{"formula": "reaction in which H₂SO₅ oxidizes the Si-Si bond of the silicon model cluster SiH₂(SiH₃)-SiH₃ in water", "case": "3 extra explicit H2O, preassociated etchant at 1 mol/L, concerted oxidation", "xc": "LC-ωPBE-D3(BJ)/SMD//B3LYP-D4", "remark": "this method missed its lab check", "log10 of the Eyring rate per bond in s⁻¹ (25 °C, 1 mol/L of preassociated etchant)": -13.1}
{"formula": "amorphous InGaZnO_x (In/Ga/Zn molar ratio 1/4/1)", "case": "O atom (bonded to 3 Ga; to 2 Ga and 1 Zn without the defect; 2.73 Å from the defect) at interstitial H (charge -1; as H on metal; nearest metals Ga at 1.8 Å, In at 1.9 Å, Ga at 2.2 Å, Ga at 3.2 Å and Ga at 3.3 Å)", "xc": "HSE06 on r²SCAN geometries", "remark": "such values missed their lab check; a learned potential made the glass; usually not the lowest form at this charge; includes a lasting rearrangement of the glass", "quadrupole coupling C_Q of ¹⁷O [MHz]": 5.50}
{"formula": "the gas-phase protolysis SiCl2(CH3)2 + HCl → SiCl3CH3 + CH4", "xc": "ωB97X-D3(BJ)", "Si-Cl distance (new bond in the first product) [Å]": 2.04, "Si-Cl Mayer bond order (new bond in the first product)": 1.21, "Hirshfeld charge on the Si in the first product [e]": 0.36, "H-C distance (new bond in the second product) [Å]": 1.10, "H-C Mayer bond order (new bond in the second product)": 1.00}
{"formula": "reaction of [Nb(SO₄)(OH)₃(H₂O)₂] with HSO₄⁻ and H⁺ in water to give [NbO(HSO₄)(SO₄)(H₂O)₃] and H₂O", "case": "ligand, in any protonation state: sulfate", "xc": "ωB97M-V/SMD//B3LYP-D4 with 12 explicit outer waters plus a DLPNO-CCSD(T) correction found without them", "remark": "not checked against measurements, and ωB97M-V/SMD's mean absolute error on binding constants is 2.5 log units", "log10 of the equilibrium constant at 25 °C": 1.9}
{"formula": "amorphous indium gallium oxide with an atomic In:Ga ratio of 1:5", "case": "Ga atom (bonded to 4 O; 2.69 Å from the defect) at interstitial H (charge -1; as H on metal; nearest metals In at 1.8 Å, Ga at 2.5 Å, Ga at 2.7 Å, Ga at 2.9 Å and Ga at 3.0 Å)", "xc": "LAK on r²SCAN geometries", "remark": "such values missed their lab check; a learned potential made the glass; usually not the lowest form at this charge", "quadrupole coupling C_Q of ⁷¹Ga [MHz]": -10.1}
{"formula": "beta-Si3N4", "sg": "P63/m", "case": "V on Si's site, charge +1, no free-carrier scattering, 1e20 defects/cm³, averaged over directions", "xc": "r²SCAN + T-matrix and Boltzmann transport", "remark": "this method missed its lab check on dopants that give free carriers; the defect's scattering is probably a little low; this method makes the pure crystal's conductivity far too high", "added thermal resistivity at 300 K [m K/kW]": 3.3}
{"formula": "(Ca,Ta)-codoped HfO₂ in the non-polar Pbcn phase, with Ca on 6.25% and Ta on 12.5% of cation sites", "case": "cell and ions relaxed to zero stress, single Hf₂₆Ta₄Ca₂O₆₄ SQS cell", "xc": "r²SCAN+rVV10", "remark": "not checked against measurements", "energy relative to the polar Pca21 phase [meV per formula unit]": 47.2}
{"formula": "Sn-doped monoclinic ZrO₂ (P21/c) with 6.25% of cation sites substituted", "case": "on a (111) polar-phase template at -2% epitaxial strain, in its own energetically favored orientation, one Zr₃₀Sn₂O₆₄ quasirandom configuration", "xc": "PBEsol", "remark": "not checked against measurements; the monoclinic phase is strongly distorted", "mean static permittivity (at fixed strain)": 22.8, "static permittivity normal to the film (at fixed strain, with its long axis at about 55° to the film's normal, its twofold axis at about 55° to the film's normal and the normal within its acute angle)": 21.7, "mean optical permittivity": 5.27, "lowest principal static permittivity (at fixed strain)": 17.0, "middle principal static permittivity (at fixed strain)": 22.4, "highest principal static permittivity (at fixed strain)": 28.9}
{"formula": "amorphous InGaZnO_x (In/Ga/Zn molar ratio 3/2/1)", "case": "O atom (bonded to 2 In and 1 Ga; to 2 In, 1 Ga and 1 Zn without the defect; 3.62 Å from the defect) at an O vacancy holding one H (charge +1; as H on metal; the missing O was bonded to 1 In, 1 Ga and 1 Zn; nearest metals Ga at 1.7 Å, In at 2.0 Å, Zn at 3.2 Å, Ga at 3.2 Å and In at 3.7 Å)", "xc": "r2SCAN", "remark": "such values missed their lab check; a learned potential made the glass; includes a lasting rearrangement of the glass", "quadrupole coupling C_Q of ¹⁷O [MHz]": 5.48, "field-gradient asymmetry η": 0.37}
{"formula": "cubic ZnS", "case": "Ag–H complex (Ag_Zn–Hᵢ), charge 0, C3v symmetry, local vibrational mode: the 4th highest of 4, mostly of atoms other than the defect's H, in a phonon gap", "xc": "r2SCAN", "remark": "its lab check passed, but had no case like this", "isotope shift of the harmonic wavenumber (D in place of the defect's H) [cm-1]": -2.2, "harmonic H/D wavenumber ratio (D in place of the defect's H)": 1.010, "isotope shift of the harmonic wavenumber (³⁴S in place of ³²S at an S 1.37 Å from the defect's H) [cm-1]": -4.4}
{"formula": "second reaction intermediate in the oxidation of the Al–As bond of an Al(OH)₂(H₂O)-AsH₂ cluster (model of AlAs) by H₂O₂ in water", "case": "3 further explicit waters, etchant at 1 mol/L, multistep oxidation; at this point: with the bond whole and a new group other than water on the metal", "xc": "ωB97M-V/SMD//B3LYP-D4", "Al-As Wiberg bond order (bond to the leaving group)": 0.86, "intrinsic atomic orbital charge on the central Al [e]": 1.30, "intrinsic atomic orbital charge on the leaving As [e]": -0.28}
{"formula": "gaseous AsMe2(OtBu)", "case": "name: (tert-butoxy)dimethylarsine", "xc": "PBE0-D3(BJ)//ωB97X-D3(BJ)", "remark": "not checked against measurements; the ion is at best metastable", "adiabatic electron affinity [eV]": -0.56, "anion vertical detachment energy [eV]": 1.15}